Calculated properties

## pristine aluminum (111) substrate, surface Al atom (bonded to 9 Al, and to O of the adsorbate; 0.1 Å above the adsorbate-free surface's top heavy atom) beside reacted RuO4 (split into O3Ru (on Al) and O (on Al)), adsorbed at an areal density of 0.91/nm²
RPBE ΔSCF on r2SCAN+rVV10 geometries results
remark: its lab check passed, but had no case like this; other products may be lower
Al 2p3/2 binding energy (referenced to the Fermi level, calibrated to one measured line): 73.17 eV
XPS chemical shift of Al 2p3/2 from the substrate component: 0.52 eV